Computed values

Calculations on K2SrZn2Se3S (Cm, no. 8) with SevenNet-0+D3(BJ) (machine-learned potential) yield a shear modulus (Hill average) of 11.78 GPa, a Young's modulus (Hill average) of 30.55 GPa, a highest zone-centre vibration of the computed cell of 222.7 cm⁻¹, a Poisson's ratio (Hill average) of 0.297, a longitudinal speed of sound in a polycrystal of 3.231 km/s and a transverse speed of sound in a polycrystal of 1.735 km/s.
Calculations on Si substituting for V in D022 VPt3 (I4/mmm) (1 in 8) with DFT-HSE06 (remark: doubtful) yield a substitution energy of 1.2 eV.
With DFT-PBEsol, we obtain for S substituting for O (site 2 of 3) in Ru2O5 (C2/c) (1 in 20) a substitution energy of 1.3 eV.
With PET-OMat-S (machine-learned potential), we obtain for RhCo (P3m1, no. 156) a bulk modulus of 188 GPa.
With DFT-HSE06, we obtain for the (010) surface of SrCu2In5 (C2/m) (7.8 Å film) (remark: doubtful: it includes the strain energy of another functional's geometry) a surface energy of 0.8 J/m².
With r2SCAN+D3(BJ)-ATM, we obtain for Ge substituting for Ga in GaAl3P2As2 (Cmm2) (1 in 4) a substitution energy of 1.8 eV.
With HISS, we obtain for zeta-Fe2N-type W2C a density of states within about 0.4 eV of the Fermi level of 0.377 states/eV per atom.
Calculations on Ta14AuS2 (R-3) with r2SCAN+SOC yield a density of states within about 0.4 eV of the Fermi level of 0.630 states/eV per atom.
With DFT-HSE06, we obtain for a neutral Cu vacancy (next to 10 Cu and 2 Zn) in Cu7Zn (Fm-3m) (32-atom cell, Cu-rich) (remark: doubtful: it includes the strain energy of another functional's geometry) a formation energy of 0.9 eV.
Calculations on the (110) Mn3Co surface (Fm-3m, no. 225) (4.0-Å-thick slab) with PET-OMat-S (machine-learned potential) yield a surface energy of 2.4 J/m².
With DFT-PBEsol, we obtain for a neutral F vacancy (1-fold site) in BaAg2TiF8 (P2/m) (36-atom cell) a theoretical widest gap near the Fermi level of 1.834 eV and a theoretical gap between filled and empty levels of 0.000 eV.
With HSE03, we obtain for the (010) ZrVS4 surface (Pc, no. 7) (18.1-Å-thick slab) a theoretical band gap of 0.4 eV.
Calculations on the (110) Mg2La3Ag surface (P4/mmm, no. 123) (11.0-Å-thick slab) with DFT (LDA) yield a work function of 3.2 eV.
Calculations on Pb at the Ag position in AgHg2AlTe4 (I-42m, no. 121) (1 in every 4 substituted) with mBEEF (remark: doubtful: it includes the strain energy of another functional's geometry) yield a substitution energy of 0.7 eV.
With DFT-HSE06, we obtain for the (110) LiTlSe2 surface (I-42d, no. 122) (6.3-Å-thick slab) an ionization energy of 6.3 eV.
With BLYP, we obtain for a neutral Ge vacancy in Mn3Ge (I4/mmm) (32-atom cell) a density of states within about 0.4 eV of the Fermi level of 0.868 states/eV per atom, a spin polarisation near the Fermi level of -38.22 %, a net spin moment of the cell of 10.13 μB and a largest spin moment on one atom of 2.634 μB.
With DFT-HSE06, we obtain for the (001) ScPtAl surface (Pnma, no. 62) (15.0-Å-thick slab) a work function of 3.6 eV.
With MACE-MPA-0 (machine-learned potential), we obtain for Pb3SrO4 (Cmmm) a bulk modulus of 89 GPa.
Calculations on the (11-20) CaTaN2 surface (R-3m, no. 166) (9.4-Å-thick slab) with HISS+SOC yield a theoretical band gap of 0.0 eV.
With DFT-r2SCAN, we obtain for Li2AgPSe4 (I-42m) a theoretical band gap of 1.6 eV.
With EAM (force field), we obtain for the (010) surface of Au5Cu (Amm2) (4.3 Å film) a surface energy of 1.2 J/m².
Calculations on the (110) Ti2Ru3Ni2Al3 surface (P4mm, no. 99) (6.4-Å-thick slab) with DFT-r2SCAN yield a density of states within about 0.2 eV of the Fermi level of 0.610 states/eV per atom.
Calculations on P at the Zn position (4-fold site) in Zn2TiO4 (P4322, no. 95) (1 in every 8 substituted) with PBEsol+U yield a net spin moment of the cell of 1 μB and a largest spin moment on one atom of 0.452 μB.
Calculations on ScMnRuSi2 (I-4m2) with DFT-r2SCAN yield a density of states within about 0.4 eV of the Fermi level of 0.366 states/eV per atom, a spin polarisation near the Fermi level of 14.94 %, a shear modulus (Hill average) of 77.19 GPa, a Young's modulus (Hill average) of 198.2 GPa, an elastic constant C11 of 229.1 GPa and an elastic constant C12 of 118.6 GPa.